Computed values

Within HSE06 (partly with r2SCAN force constants) + T-matrix and Boltzmann transport, an arsenic interstitial defect in cubic diamond (C) (1 × 10^20 defects per cm^3, each with charge +1 and 2 unpaired electrons, no phonon scattering by free carriers) (remark: the same calculation in r2SCAN missed its lab check on dopants that give free carriers; leaves out scattering by the defect's spin or reorientation; from a small supercell, whose images affect the defect strongly) is found to have a mean defect-induced phonon scattering rate at 4 THz of 7.7 ns⁻¹, a mean defect-induced phonon scattering rate at 6 THz of 490 ns⁻¹, a mean defect-induced phonon scattering rate at 8 THz of 480 ns⁻¹, a mean defect-induced phonon scattering rate at 12 THz of 210 ns⁻¹, a mean defect-induced phonon scattering rate at 16 THz of 190 ns⁻¹ and a mean defect-induced phonon scattering rate at 24 THz of 140 ns⁻¹.
Hydrogen substituting for phosphorus in zinc blende InP (charge state 0, off-center H resembling a vacancy-interstitial pair, defect density 1e20 cm⁻³) was studied in r2SCAN + T-matrix and Boltzmann transport (remark: this method missed its lab check), where its mean defect-induced phonon scattering rate at 0.5 THz equals 0.16 ns⁻¹, its mean defect-induced phonon scattering rate at 1 THz equals 4.7 ns⁻¹, its mean defect-induced phonon scattering rate at 1.5 THz equals 76 ns⁻¹, its mean defect-induced phonon scattering rate at 2 THz equals 59 ns⁻¹ and its mean defect-induced phonon scattering rate at 3 THz equals 70 ns⁻¹.
Within PBEsol (partly with r2SCAN force constants) + T-matrix and Boltzmann transport, Al on In's site in bixbyite In2O3 (Ia-3) (S6-symmetric In site, charge +2, no free-carrier scattering, 1e20 defects/cm³) (remark: the same calculation in r2SCAN missed its lab check on dopants that give free carriers; the defect's scattering is probably a little low; rough, as an atom is too loosely held to be harmonic) is found to have a mean defect-induced phonon scattering rate at 0.5 THz of 0.20 ns⁻¹, a mean defect-induced phonon scattering rate at 1 THz of 4.2 ns⁻¹, a mean defect-induced phonon scattering rate at 1.5 THz of 35 ns⁻¹, a mean defect-induced phonon scattering rate at 2 THz of 84 ns⁻¹, a mean defect-induced phonon scattering rate at 3 THz of 110 ns⁻¹ and a mean defect-induced phonon scattering rate at 4 THz of 110 ns⁻¹.
Nb on Si's site in 4H-SiC (P63mc) (4H polytype, quasi-cubic (k) Si site, charge +1, no free-carrier scattering, 1e20 defects/cm³) was studied in PBEsol (partly with r2SCAN force constants) + T-matrix and Boltzmann transport (remark: the same calculation in r2SCAN missed its lab check on dopants that give free carriers; the defect's scattering is probably a little low; from a small supercell, whose images affect the defect strongly), where its mean defect-induced phonon scattering rate at 2 THz equals 1.0 ns⁻¹, its mean defect-induced phonon scattering rate at 3 THz equals 9.7 ns⁻¹, its mean defect-induced phonon scattering rate at 4 THz equals 160 ns⁻¹, its mean defect-induced phonon scattering rate at 6 THz equals 180 ns⁻¹, its mean defect-induced phonon scattering rate at 8 THz equals 88 ns⁻¹ and its mean defect-induced phonon scattering rate at 12 THz equals 72 ns⁻¹.
Arsenic substituting for zirconium in baddeleyite (ZrO2) (net charge -1 per defect, number density 1 x 10^20/cm^3, scattering by free charge carriers excluded) was studied in HSE06 (partly with r2SCAN force constants) + T-matrix and Boltzmann transport (remark: the same calculation in r2SCAN missed its lab check on dopants that give free carriers; the defect's scattering is probably a little low; the host's anharmonic force constants fit less well than usual), where its mean defect-induced phonon scattering rate at 1.5 THz equals 0.83 ns⁻¹, its mean defect-induced phonon scattering rate at 2 THz equals 2.9 ns⁻¹, its mean defect-induced phonon scattering rate at 3 THz equals 23 ns⁻¹, its mean defect-induced phonon scattering rate at 4 THz equals 58 ns⁻¹, its mean defect-induced phonon scattering rate at 6 THz equals 77 ns⁻¹ and its mean defect-induced phonon scattering rate at 8 THz equals 100 ns⁻¹.
Within HSE06 (partly with r2SCAN force constants) + T-matrix and Boltzmann transport, hydrogen substituting for oxygen in wurtzite BeO (net charge +1 per defect, number density 1 x 10^20/cm^3, scattering by free charge carriers excluded) (remark: the same calculation in r2SCAN missed its lab check on dopants that give free carriers; the defect's scattering is probably a little low) is found to have a mean defect-induced phonon scattering rate at 3 THz of 0.70 ns⁻¹, a mean defect-induced phonon scattering rate at 4 THz of 2.7 ns⁻¹, a mean defect-induced phonon scattering rate at 6 THz of 93 ns⁻¹, a mean defect-induced phonon scattering rate at 8 THz of 74 ns⁻¹, a mean defect-induced phonon scattering rate at 12 THz of 90 ns⁻¹ and a mean defect-induced phonon scattering rate at 16 THz of 100 ns⁻¹.
Hafnium substituting for gallium in GaInZnO4 (R3m) (ordered model, q = +1, n_def = 1×10²⁰ cm⁻³, without phonon-carrier scattering) was studied in PBEsol (partly with r2SCAN force constants) + T-matrix and Boltzmann transport (remark: the same calculation in r2SCAN missed its lab check on dopants that give free carriers; the defect's scattering is probably a little low; the real, disordered material conducts heat much less well), where its mean defect-induced phonon scattering rate at 0.5 THz equals 0.021 ns⁻¹, its mean defect-induced phonon scattering rate at 1 THz equals 0.39 ns⁻¹, its mean defect-induced phonon scattering rate at 1.5 THz equals 2.7 ns⁻¹, its mean defect-induced phonon scattering rate at 2 THz equals 14 ns⁻¹, its mean defect-induced phonon scattering rate at 3 THz equals 46 ns⁻¹ and its mean defect-induced phonon scattering rate at 4 THz equals 38 ns⁻¹.
Within PBEsol (partly with r2SCAN force constants) + T-matrix and Boltzmann transport, Zr on B's site in zinc-blende BP (F-43m) (charge +1, Zr relaxed off the site, no free-carrier scattering, 1e20 defects/cm³) (remark: the same calculation in r2SCAN missed its lab check on dopants that give free carriers; from a small supercell, whose images affect the defect strongly) is found to have a mean defect-induced phonon scattering rate at 1.5 THz of 0.51 ns⁻¹, a mean defect-induced phonon scattering rate at 2 THz of 2.0 ns⁻¹, a mean defect-induced phonon scattering rate at 3 THz of 27 ns⁻¹, a mean defect-induced phonon scattering rate at 4 THz of 540 ns⁻¹, a mean defect-induced phonon scattering rate at 6 THz of 150 ns⁻¹ and a mean defect-induced phonon scattering rate at 8 THz of 160 ns⁻¹.
A chromium interstitial defect in zinc blende BAs (neutral, defect concentration 1 × 10²⁰ cm⁻³) was studied in PBEsol (partly with r2SCAN force constants) + T-matrix and Boltzmann transport (remark: the same calculation in r2SCAN missed its lab check; from a small supercell, whose images affect the defect strongly), where its mean defect-induced phonon scattering rate at 1.5 THz equals 0.47 ns⁻¹, its mean defect-induced phonon scattering rate at 2 THz equals 1.8 ns⁻¹, its mean defect-induced phonon scattering rate at 3 THz equals 26 ns⁻¹, its mean defect-induced phonon scattering rate at 4 THz equals 160 ns⁻¹, its mean defect-induced phonon scattering rate at 6 THz equals 120 ns⁻¹ and its mean defect-induced phonon scattering rate at 8 THz equals 68 ns⁻¹.
Within PBEsol (partly with r2SCAN force constants) + T-matrix and Boltzmann transport, hydrogen substituting for nitrogen in BN (F-43m) (charge state +1, 1 unpaired electron, free-carrier scattering neglected, defect concentration 1 × 10²⁰ cm⁻³) (remark: the same calculation in r2SCAN missed its lab check on dopants that give free carriers; the defect's scattering is probably a little low; leaves out scattering by the defect's spin or reorientation; from a small supercell, whose images affect the defect strongly) is found to have a mean defect-induced phonon scattering rate at 3 THz of 0.90 ns⁻¹, a mean defect-induced phonon scattering rate at 4 THz of 3.2 ns⁻¹, a mean defect-induced phonon scattering rate at 6 THz of 21 ns⁻¹, a mean defect-induced phonon scattering rate at 8 THz of 97 ns⁻¹, a mean defect-induced phonon scattering rate at 12 THz of 270 ns⁻¹ and a mean defect-induced phonon scattering rate at 16 THz of 180 ns⁻¹.
Within HSE06 (partly with r2SCAN force constants) + T-matrix and Boltzmann transport, boron substituting for nitrogen in wurtzite AlN (P6_3mc) (net charge -2 per defect, number density 1 x 10^20/cm^3, scattering by free charge carriers excluded) (remark: the same calculation in r2SCAN missed its lab check on dopants that give free carriers; the defect's scattering is probably a little low; the change in the bonds probably reaches beyond the atoms calculated) is found to have a mean defect-induced phonon scattering rate at 2 THz of 0.52 ns⁻¹, a mean defect-induced phonon scattering rate at 3 THz of 3.9 ns⁻¹, a mean defect-induced phonon scattering rate at 4 THz of 110 ns⁻¹, a mean defect-induced phonon scattering rate at 6 THz of 55 ns⁻¹, a mean defect-induced phonon scattering rate at 8 THz of 87 ns⁻¹ and a mean defect-induced phonon scattering rate at 12 THz of 87 ns⁻¹.
A vacancy on the Zn sublattice of wurtzite ZnO (P6_3mc) (net charge -2 per defect, number density 1 x 10^20/cm^3, scattering by free charge carriers excluded) was studied in r2SCAN + T-matrix and Boltzmann transport (remark: this method missed its lab check on dopants that give free carriers; the defect's scattering is probably a little low; a lower structure may have been missed; this charge state may not be the stable one; rough, as an atom is too loosely held to be harmonic), where its mean defect-induced phonon scattering rate at 1.5 THz equals 110 ns⁻¹, its mean defect-induced phonon scattering rate at 2 THz equals 46 ns⁻¹, its mean defect-induced phonon scattering rate at 3 THz equals 88 ns⁻¹ and its mean defect-induced phonon scattering rate at 4 THz equals 87 ns⁻¹.
Carbon substituting for nitrogen in beta-Si3N4 (P6_3/m) (N(2c) site on the threefold axis, neutral charge state, 1 unpaired electron, defect concentration 1 × 10²⁰ cm⁻³) was studied in PBEsol (partly with r2SCAN force constants) + T-matrix and Boltzmann transport (remark: the same calculation in r2SCAN missed its lab check; leaves out scattering by the defect's spin or reorientation; this method makes the pure crystal's conductivity far too high), where its mean defect-induced phonon scattering rate at 2 THz equals 0.12 ns⁻¹, its mean defect-induced phonon scattering rate at 3 THz equals 0.97 ns⁻¹, its mean defect-induced phonon scattering rate at 4 THz equals 1.6 ns⁻¹, its mean defect-induced phonon scattering rate at 6 THz equals 19 ns⁻¹, its mean defect-induced phonon scattering rate at 8 THz equals 33 ns⁻¹ and its mean defect-induced phonon scattering rate at 12 THz equals 23 ns⁻¹.
Within HSE06 (partly with r2SCAN force constants) + T-matrix and Boltzmann transport, Co on Ga's site in β-Ga2O3 (C2/m) (octahedral Ga site, neutral, 1e20 defects/cm³) (remark: the same calculation in r2SCAN missed its lab check) is found to have a mean defect-induced phonon scattering rate at 1.5 THz of 0.35 ns⁻¹, a mean defect-induced phonon scattering rate at 2 THz of 1.2 ns⁻¹, a mean defect-induced phonon scattering rate at 3 THz of 4.8 ns⁻¹, a mean defect-induced phonon scattering rate at 4 THz of 22 ns⁻¹ and a mean defect-induced phonon scattering rate at 6 THz of 54 ns⁻¹.
Bi on Si's site in diamond cubic Si (Fd-3m) (charge +1, no free-carrier scattering, 1e20 defects/cm³) was studied in HSE06 (partly with r2SCAN force constants) + T-matrix and Boltzmann transport (remark: the same calculation in r2SCAN missed its lab check on dopants that give free carriers; from a small supercell, whose images affect the defect strongly), where its mean defect-induced phonon scattering rate at 1 THz equals 1.8 ns⁻¹, its mean defect-induced phonon scattering rate at 1.5 THz equals 24 ns⁻¹, its mean defect-induced phonon scattering rate at 2 THz equals 740 ns⁻¹, its mean defect-induced phonon scattering rate at 3 THz equals 59 ns⁻¹, its mean defect-induced phonon scattering rate at 4 THz equals 71 ns⁻¹ and its mean defect-induced phonon scattering rate at 6 THz equals 84 ns⁻¹.
Silicon substituting for phosphorus in cubic GaP (net charge -1 per defect, number density 1 x 10^20/cm^3, scattering by free charge carriers excluded) was studied in r2SCAN + T-matrix and Boltzmann transport (remark: this method missed its lab check on dopants that give free carriers; the defect's scattering is probably a little low), where its mean defect-induced phonon scattering rate at 0.5 THz equals 0.00078 ns⁻¹, its mean defect-induced phonon scattering rate at 1 THz equals 0.014 ns⁻¹, its mean defect-induced phonon scattering rate at 1.5 THz equals 0.095 ns⁻¹, its mean defect-induced phonon scattering rate at 2 THz equals 0.57 ns⁻¹ and its mean defect-induced phonon scattering rate at 3 THz equals 15 ns⁻¹.